diamond-cubic Ge [Fd-3m], S on Ge's site next to interstitial O, at the measured lattice, charge 0 | r2SCAN meta-GGA | Bader charge of Ge (mean over 2 atoms 3.7 Å from the defect's centre): 0.00 e | Bader charge of Ge (one atom 3.8 Å from the defect's centre): 0.03 e | Bader charge of Ge (one atom 4.0 Å from the defect's centre): 0.00 e | Bader charge of Ge (one atom 4.2 Å from the defect's centre): 0.00 e | Bader charge of Ge (one atom 4.3 Å from the defect's centre): 0.04 e | Bader charge of Ge (one atom 4.4 Å from the defect's centre): -0.01 e